L10 CoNi
functional: r2SCAN
magnetic moment per atom: 1.29 Bohr magnetons per atom
lab value: Co0.5Ni0.5 (alloy, Fm-3m): saturation moment per atom 1.14 μB

VNiRh2 (No. 166)
functional: r2SCAN
remark: the magnetic order is undecided
magnetic moment per atom: 0.12 Bohr magnetons per atom

ordered Mg0.25Zn0.75Se (No. 215)
functional: r2SCAN
magnetic moment per atom: 0.00 Bohr magnetons per atom

CdCr2SeS3 (No. 44)
functional: HSE06
magnetic moment per atom: 0.86 Bohr magnetons per atom

Ti3VGa2N2 (No. 156)
functional: r2SCAN
magnetic moment per atom: 0.00 Bohr magnetons per atom

MnNb2O6 (No. 60)
functional: r2SCAN
magnetic moment per atom: 0.00 Bohr magnetons per atom

HfNi2B2 (I4/mmm)
functional: r2SCAN
magnetic moment per atom: 0.00 Bohr magnetons per atom

ordered VW0.5Mo0.5 (No. 216)
functional: r2SCAN
magnetic moment per atom: 0.00 Bohr magnetons per atom

Co2Ge (No. 164)
functional: r2SCAN
magnetic moment per atom: 0.79 Bohr magnetons per atom

Cs2MgF4 (No. 139)
functional: r2SCAN
magnetic moment per atom: 0.00 Bohr magnetons per atom

NaFeTi3O8 (No. 8)
functional: r2SCAN+U
magnetic moment per atom: 0.00 Bohr magnetons per atom

Cd2Sn2As3P (No. 5)
functional: HSE06
magnetic moment per atom: 0.00 Bohr magnetons per atom